Calculated properties

Task: estimate the hybrid DFT (HSE06) result for orthorhombic MgGeSbAs (I2₁2₁2₁) (1 + 1 superlattice).
Answer: average nearest-neighbor distance around Sb (CN = 4) 2.703 angstrom